Within r2SCAN+U+rVV10, trigonal Rb3Cd2MnBr9 (P-3m1, trigonal) is found to have a shortest Mn–Br bond length of 2.66 Å, a shortest Cd–Br bond length of 2.73 Å and a shortest Rb–Br bond length of 3.82 Å.